| crystal | system | theory | remark | result |
|---|---|---|---|---|
| reactant complex of the gas-phase ligand exchange MoCp(CO)2(NO) + AlH3 → MoH(CO)2(NO) + AlH2Cp | spin multiplicity 1 | PW6B95-D3(BJ)//ωB97X-D3(BJ) | not checked against measurements | enthalpy change from the free reactants at 298 K -58.6 kJ mol⁻¹ |
| NH3(a) + O(a) → NH2(a) + OH(a) on Al3Ta(110) (Al-terminated) | - | optB88-vdW//rev-vdW-DF2 | not checked against measurements | reaction energy for separately adsorbed reactants and products -0.21 eV |
| α-cristobalite SiO2(101) surface with 4.9 single silanols/nm² | etch step (*NH)(*O)2SiF + CH3F(g) → (*NH)(*O)SiF2 + *OCH3 (CH3F breaking the Si-O back bond; NH in place of one of the site's O neighbours), simulation box with 1.63 nm² in-plane area | r2SCAN+rVV10 | this method missed its lab check on barriers | intrinsic activation barrier (referenced to the adsorbed reactants) 3.30 eV; barrier height relative to the separated reactants 2.84 eV; back-reaction barrier 1.85 eV |
| V_Si near the interface of a pseudomorphic Si0.75Ge0.25 epilayer on Si(001) | depth 2.0 Å in Si (interface 1), site coordinated by 4 Si | r2SCAN | one site in one model; one charge is only metastable; a nearby site is lower; a lower state of another sort isn't counted; the same calculation in HSE06 missed its lab check | (+2/+1) charge transition level above the VBM of Si0.75Ge0.25 -0.29 eV; (+1/0) charge transition level above the VBM of Si0.75Ge0.25 -0.21 eV |